DFT results

Formula, System, Theory, Remark, Result
"TiN(111) slab capped by a complete O plane in place of the next N plane, with one O–H bond per three capping O atoms", "C atom (in C5H14AlO; bonded to 3 H and Al; one of 2 alike) of reacted AlMe2(OiPr) (turned into C5H14AlO (with H from the slab, on O)), 1.08 nm⁻² coverage", r2SCAN ΔSCF on r2SCAN+rVV10 geometries, "its lab check passed, but had no case like this; an idealized termination; other products may be lower; the hole is probably overscreened in this small cell", BE(C 1s) relative to the Fermi edge with single-line experimental calibration 284.51 eV
bare W(110), "C atom (in C6H5CoO; bonded to O and Co, and to 3 W of the surface) of the adsorbed product of the step CoCp(CO)2 → Co(C5H5)(CO)* + CO*, coverage 0.88 per nm²", RPBE ΔSCF on r2SCAN+rVV10 geometries, "its lab check passed, but had no case like this; the product may have lower forms", BE(C 1s) relative to the Fermi edge with single-line experimental calibration 284.52 eV
"InGaZnO4 (amorphous, bare surface)", "C atom (bonded to H, 2 C and Ru; one of 10 alike) of intact adsorbed RuCp2, 0.86 nm⁻² coverage", PBEsol ΔSCF on r2SCAN+rVV10 geometries, "its lab check passed, but had no case like this; one small patch, and a learned potential made the glass; a bond of the surface opens", "C 1s BE (vs. E_vac of the adsorbate-free surface, one-point calibration to experiment) 291.29 eV"
OH-terminated α-quartz SiO2(0001) with 9.7 OH nm⁻² as geminal silanols, "C atom (in C12H33N4Zr; bonded to 3 H and C; C-C 1.51 Å) of reacted Zr(NEtMe)4 (turned into C12H33N4Zr (with H from the slab, on O)), 0.70 nm⁻² coverage", HSE06 ΔSCF on r2SCAN+rVV10 geometries, "its lab check passed, but had no case like this; other products may be lower", "C 1s BE (vs. E_vac of the adsorbate-free surface, one-point calibration to experiment) 290.70 eV"
bare monoclinic HfO2(-111), "C atom (bonded to 3 H and N, and to Hf of the surface) of intact adsorbed HfCp(NMe2)3, coverage 0.76 per nm²", HSE06 ΔSCF on r2SCAN+rVV10 geometries, "its lab check passed, but had no case like this", "C 1s BE (vs. E_vac of the adsorbate-free surface, one-point calibration to experiment) 291.01 eV"
bare alpha-Al2O3 (0001), "C atom (bonded to 3 H and Al, and to Al of the surface; one of 2 alike) of intact adsorbed AlMe2Cl, 0.73 nm⁻² coverage", r2SCAN ΔSCF on r2SCAN+rVV10 geometries, "its lab check passed, but had no case like this", "C 1s BE (vs. E_vac of the adsorbate-free surface, one-point calibration to experiment) 289.52 eV"
"(111)-oriented CoSi2 with a bare surface ending in the atomic planes Si, Co, Si", "C atom (in C2H5; bonded to 2 H and C, and to Si of the surface; one of 2 alike) of reacted AlEt3 (split into C2H5Al (on Co and Si) and 2 × C2H5 (on Si)), 0.91 nm⁻² coverage", RPBE ΔSCF on r2SCAN+rVV10 geometries, "its lab check passed, but had no case like this; other products may be lower", BE(C 1s) relative to the Fermi edge with single-line experimental calibration 283.46 eV
"Ru(0001), with a quarter layer of O in hcp hollows (2×2)", "C atom (bonded to O and 2 C) of intact adsorbed acetone, coverage 0.99 per nm²", RPBE ΔSCF on r2SCAN+rVV10 geometries, -, BE(C 1s) relative to the Fermi edge with single-line experimental calibration 285.71 eV
bare RuAl(110), "C atom (bonded to H, C and 2 Co) of intact adsorbed dicobalt hexacarbonyl tert-butylacetylene, coverage 1.00 per nm²", r2SCAN ΔSCF on r2SCAN+rVV10 geometries, "its lab check passed, but had no case like this; at best metastable, as a reacted form is lower", BE(C 1s) relative to the Fermi edge with single-line experimental calibration 283.45 eV
H-terminated Si(100)-(2×1) (one H per dimer atom), "C atom (in C7H7O; bonded to H and 2 C; one of 5 alike) of reacted benzaldehyde (turned into C7H7O (with H from the slab, on Si)), 0.85 nm⁻² coverage", PBEsol ΔSCF on r2SCAN+rVV10 geometries, "its lab check passed, but had no case like this; other products may be lower", "C 1s BE (vs. E_vac of the adsorbate-free surface, one-point calibration to experiment) 289.14 eV"
bare Mo(110), "C atom (bonded to H and 2 C, and to Mo of the surface; C-C 1.43 to 1.45 Å, C-surface Mo 2.53 Å) of intact adsorbed pyridine, coverage 0.89 per nm²", PBEsol ΔSCF on r2SCAN+rVV10 geometries, "its lab check passed, but had no case like this", BE(C 1s) relative to the Fermi edge with single-line experimental calibration 284.65 eV
Si0.5Ge0.5(100)-(2×1):H with one H per dimer atom, "C atom (in C7H7O; bonded to 2 H, O and C) of reacted benzaldehyde (turned into C7H7O (with H from the slab, on Si)), 0.82 nm⁻² coverage", r2SCAN ΔSCF on r2SCAN+rVV10 geometries, "its lab check passed, but had no case like this; one random arrangement of the alloy; other products may be lower", "C 1s BE (vs. E_vac of the adsorbate-free surface, one-point calibration to experiment) 291.12 eV"
bare C54-TiSi2(001), "C atom (bonded to H and 2 C, and to Ti of the surface) of intact adsorbed pyridine, coverage 0.64 per nm²", PBEsol ΔSCF on r2SCAN+rVV10 geometries, "its lab check passed, but had no case like this; the thin slab distorts; the surface is metastable, as it has a lower form", BE(C 1s) relative to the Fermi edge with single-line experimental calibration 284.08 eV
bare Ir(111) slab, "C atom (bonded to O and Co, and to Ir of the surface) of intact adsorbed CoCp(CO)2, 0.98 nm⁻² coverage", PBEsol ΔSCF on r2SCAN+rVV10 geometries, "its lab check passed, but had no case like this; partly dissociated, with a bond stretched by over 18%; at best metastable, as a reacted form is lower", BE(C 1s) relative to the Fermi edge with single-line experimental calibration 285.92 eV
"bare (010) surface of NiSi (space group Pnma, b < a and b < c)", "C atom (in C5MoO5; bonded to O and Mo; one of 5 alike) of reacted Mo(CO)6 (split into C5MoO5 (on Ni and Si) and CO (on Ni)), 0.89 nm⁻² coverage", PBEsol ΔSCF on r2SCAN+rVV10 geometries, "its lab check passed, but had no case like this; the thin slab distorts; the surface is metastable, as it has a lower form; other products may be lower", BE(C 1s) relative to the Fermi edge with single-line experimental calibration 286.20 eV
clean MgO(100), "C atom (bonded to 2 H, C and Zn; one of 2 alike) of intact adsorbed ZnEt2, 0.71 nm⁻² coverage", HSE06 ΔSCF on r2SCAN+rVV10 geometries, "its lab check passed, but had no case like this", "C 1s BE (vs. E_vac of the adsorbate-free surface, one-point calibration to experiment) 288.06 eV"